Simulation summary

Sn diffusion in bulk Mo; GGA-PBEsol (remark: the same calculation in r2SCAN missed its lab check); energy of the substitutional Sn above the most stable state of Sn there: 0.00 eV; energy of the pair of substitutional Sn and a vacancy on Mo sites above the most stable state of Sn there: 2.34 eV
Sn diffusion along the Σ3 (112)[1-10] symmetric tilt grain boundary in fcc Rh; GGA-PBEsol (remark: the same calculation in r2SCAN missed its lab check); energy of the substitutional Sn above the most stable state of Sn there: 0.00 eV; energy of the pair of substitutional Sn and a vacancy on Rh sites above the most stable state of Sn there: 1.17 eV; energy of the Sn interstitial or interstitialcy above the most stable state of Sn there: 2.85 eV